Ni9 Sn1 (P4/m) was studied in DFT-r2SCAN, where its net magnetic moment μ equals 0.50 μ_B/atom.

Bi3 Ga1 Se6 (C2/m) was studied in r2SCAN+rVV10, where its net magnetic moment μ equals 0.00 μ_B/atom.